According to rev-vdW-DF2 with spin-orbit coupling, 3-layer WS2 with AbA BcB AbA stacking (site order bottom to top, uppercase = anion, symmetric double-gate doping, Tel = 300 K, fixed ions) (remark: not checked against measurements) has a fraction of free carriers localised on layer 1 from the bottom at an electron concentration of 1×10¹³ cm⁻² of 0.33, a fraction of free carriers localised on layer 2 from the bottom at an electron concentration of 1×10¹³ cm⁻² of 0.35, a fraction of free carriers localised on layer 3 from the bottom at an electron concentration of 1×10¹³ cm⁻² of 0.33, a fraction of free carriers localised on layer 1 from the bottom at an electron concentration of 3×10¹³ cm⁻² of 0.35, a fraction of free carriers localised on layer 2 from the bottom at an electron concentration of 3×10¹³ cm⁻² of 0.30 and a fraction of free carriers localised on layer 3 from the bottom at an electron concentration of 3×10¹³ cm⁻² of 0.35.
According to DFT (LDA), a 3-layer stack of InSe in AbbA CaaC AbbA stacking (site order bottom to top, uppercase = anion, symmetric double-gate doping, Tel = 300 K, fixed ions) (remark: not checked against measurements) has a fraction of free carriers localised on layer 1 from the bottom at an electron concentration of 1×10¹³ cm⁻² of 0.33, a fraction of free carriers localised on layer 2 from the bottom at an electron concentration of 1×10¹³ cm⁻² of 0.34, a fraction of free carriers localised on layer 3 from the bottom at an electron concentration of 1×10¹³ cm⁻² of 0.33, a fraction of free carriers localised on layer 1 from the bottom at an electron concentration of 3×10¹³ cm⁻² of 0.33, a fraction of free carriers localised on layer 2 from the bottom at an electron concentration of 3×10¹³ cm⁻² of 0.33 and a fraction of free carriers localised on layer 3 from the bottom at an electron concentration of 3×10¹³ cm⁻² of 0.33.
According to rev-vdW-DF2 with spin-orbit coupling, 3-layer MoS2 with AbA BcB AbA stacking (site order bottom to top, uppercase = anion, symmetric double-gate doping, Tel = 300 K, fixed ions) (remark: not checked against measurements) has a fraction of free carriers localised on layer 1 from the bottom at an electron concentration of 1×10¹³ cm⁻² of 0.32, a fraction of free carriers localised on layer 2 from the bottom at an electron concentration of 1×10¹³ cm⁻² of 0.36, a fraction of free carriers localised on layer 3 from the bottom at an electron concentration of 1×10¹³ cm⁻² of 0.32, a fraction of free carriers localised on layer 1 from the bottom at an electron concentration of 3×10¹³ cm⁻² of 0.34, a fraction of free carriers localised on layer 2 from the bottom at an electron concentration of 3×10¹³ cm⁻² of 0.31 and a fraction of free carriers localised on layer 3 from the bottom at an electron concentration of 3×10¹³ cm⁻² of 0.34.
According to rev-vdW-DF2 with spin-orbit coupling, 3-layer MoSe2 with AbA BcB AbA stacking (site order bottom to top, uppercase = anion, symmetric double-gate doping, Tel = 300 K, fixed ions) (remark: not checked against measurements) has a fraction of free carriers localised on layer 1 from the bottom at an electron concentration of 1×10¹³ cm⁻² of 0.30, a fraction of free carriers localised on layer 2 from the bottom at an electron concentration of 1×10¹³ cm⁻² of 0.40, a fraction of free carriers localised on layer 3 from the bottom at an electron concentration of 1×10¹³ cm⁻² of 0.30, a fraction of free carriers localised on layer 1 from the bottom at an electron concentration of 3×10¹³ cm⁻² of 0.32, a fraction of free carriers localised on layer 2 from the bottom at an electron concentration of 3×10¹³ cm⁻² of 0.36 and a fraction of free carriers localised on layer 3 from the bottom at an electron concentration of 3×10¹³ cm⁻² of 0.32.
At the r²SCAN+rVV10 level, a 3-layer stack of H-MoTe2 in AbA BcB CaC stacking (site order bottom to top, uppercase = anion, symmetric double-gate doping, Tel = 300 K, fixed ions) (remark: not checked against measurements) shows a fraction of free carriers localised on layer 1 from the bottom at an electron concentration of 1×10¹³ cm⁻² of 0.47, a fraction of free carriers localised on layer 2 from the bottom at an electron concentration of 1×10¹³ cm⁻² of 0.37, a fraction of free carriers localised on layer 3 from the bottom at an electron concentration of 1×10¹³ cm⁻² of 0.17, a fraction of free carriers localised on layer 1 from the bottom at an electron concentration of 3×10¹³ cm⁻² of 0.44, a fraction of free carriers localised on layer 2 from the bottom at an electron concentration of 3×10¹³ cm⁻² of 0.30 and a fraction of free carriers localised on layer 3 from the bottom at an electron concentration of 3×10¹³ cm⁻² of 0.26.